DFT results

Crystal	Case	Method	Remark	IR intensity per cell summed over both in-plane directions [km/mol]
α-cristobalite SiO2(101) surface with 4.9 single silanol groups per nm²	band of the umbrella of CH3 bonded to Si (2 modes per cell) at the reacting site after the step O-H* + SiMe3(OEt) → O-SiMe2(OEt)* + CH4, supercell cross-section 1.6 nm²	DFT-PBEsol	not checked against measurements; the product may have lower forms; rough, from few k-points	69